{"compound": "KSb2", "space_group": "C2/m, monoclinic", "system": "strontium-for-potassium substitution, dopant: Sr, 25%", "method": "PBEsol", "calculated gap between filled and empty levels [eV]": 0.000}
{"compound": "La2H5", "space_group": "I41/amd", "system": "F substituting for H (14-fold site), 5% F", "method": "PBEsol", "lattice constant a [Å]": 5.512, "lattice constant c [Å]": 11.26, "mean distance from the doped site to its 14 nearest neighbours [Å]": 2.621, "change in volume per atom [%]": 0.234}